diamond cubic Si, C_i–N_i pair, charge 0, spin 1/2, about Cs symmetry, nucleus: Si with 4 Si at 2.33 to 2.36 Å, 5.14 Å from the atom with the most spin, mean of 2 alike / r²SCAN on HSE06 geometries / integrated spin magnetization in the atom's Voronoi volume: 0.016 electrons